crystal	symmetry	system	theory	result
cubic LaTiO3	Pm-3m	-	DFT-PBE	density of states within about 0.2 eV of the Fermi energy 0.426 states/eV per atom
Mo	-	starting from a body-centered cubic lattice	revPBE	density of states within about 0.2 eV of the Fermi energy 0.633 states/eV per atom; Fermi velocity averaged over the Fermi surface 7.667 10⁵ m/s